Simulation summary

formula  symmetry  case  method  remark  A_iso(⁶⁹Ga) [MHz]  ⁶⁹Ga anisotropic hyperfine parameter b (A∥ = a + 2b) [MHz]
β-gallium oxide  No. 12  Ca incorporated on the Ga sublattice neighboring a Ga vacancy, charge -1, spin 1/2, on the Ga site with 4 O at a mean 1.84 Å and the Ga site with 6 O at a mean 2.00 Å, about C1 symmetry, nucleus: Ga with 4 O at 1.80 to 1.97 Å, 2.71 Å from the atom with the most spin  PBEsol on HSE06 geometries  the isotropic part lacks core polarization  -46.6  -1.75
wurtzite gallium nitride  -  Os incorporated on the Ga sublattice, charge +2, spin 1/2, about Cs symmetry, nucleus: Ga with 4 N at 1.92 to 2.01 Å, 3.19 Å from the atom with the most spin  DD-PBE0 on HSE06 geometries  the isotropic part lacks core polarization  -7.90  -0.40
zinc-blende GaAs  F-43m  N on As's site next to Se on As's site, charge 0, spin 1/2, about Cs symmetry, nucleus: Ga with 4 As at 2.45 to 2.47 Å, 7.61 Å from the atom with the most spin, mean of 2 alike  DD-PBE0 on HSE06 geometries  this charge is never the stable one; the cell is far too small for this state; rough, as it's sensitive to the k-mesh; the isotropic part lacks core polarization  150  2.02